Calculations on the (0001) face of diniobium carbide (Nb₂C) in P3̄m1, no. 164 with r2SCAN meta-GGA (remark: on (0001), with the saddle 0.52 eV below the gas) yield a dissociative adsorption barrier of gas-phase H₂O (r2SCAN) of 0.00 eV.